Computed values

1. AlSb: PBE (remark: doubtful) electron effective mass 0.17 electron masses; vs expt.: electron mass 0.3 m_e (mean value)
2. LuYAu6 (R-3m): PBEsol formation energy -0.67 eV per atom
3. Li2PbNAs (P4/mmm), +1% biaxial strain in the (001) plane: WC computed band gap 0.00 eV
4. SrGe2Si2 (P-3m1): r2SCAN density of states within about 0.2 eV of the Fermi level 0.219 states/eV per atom, shear modulus (Hill average) 32.61 GPa, Young's modulus (Hill average) 80.95 GPa, elastic constant C11 92.56 GPa, elastic constant C12 43.87 GPa, elastic constant C13 29.87 GPa
5. CuScAsCl (R3m): PBE+D3(BJ) magnetic moment 0.14 μB per atom
6. ordered Hf0.25Zr0.75O2 (I-42m): PBEsol formation energy -3.57 eV per atom
7. ordered Sc0.875In0.125N (P2/m), at 6 GPa: PBE (remark: doubtful) electron effective mass 0.26 electron masses
8. Cd3SSe2 (Immm): HSE06 computed band gap 0.44 eV
9. Hf5B4N (R-3m): MACE-MPA-0 (machine-learned potential) (remark: without LO-TO splitting) highest zone-center phonon 496 cm⁻¹
10. Na2Ba6BiSbO12 (R-3): LDA hole mass (harmonic mean over directions) 2.187 m_e
11. CoPt2Si6 (I4/mmm): PBE elastic constant C33 223.4 GPa, elastic constant C44 50.06 GPa
12. Sr2ZrTiO6 (Fm-3m): rigid-ion Morse (force field) volume 13.1 Å³ per atom
13. TaNbS2Se2 (P3m1): PBE density of states within about 0.2 eV of the Fermi level 0.859 states/eV per atom
14. Al2Au (I4/mcm), +2.25% biaxial strain in the (110) plane, other dimensions held: PET-OMAD-S (machine-learned potential) energy relative to the unstrained cell 11.75 meV/atom, mean in-plane stress, positive in tension 4.549 GPa
15. Co3PdSi4 (R3): GFN1-xTB (tight binding) (remark: without LO-TO splitting) highest zone-center phonon 380 cm⁻¹
16. Sr6SiGeO2 (Pmma): PBE longest distance from Ge to its first shell of neighbours 3.332 Å